formula, space group, functional, shortest Y–P distance [Å], shortest Gd–P distance [Å]
GdYP2, R-3m, r2SCAN, 2.85, 2.86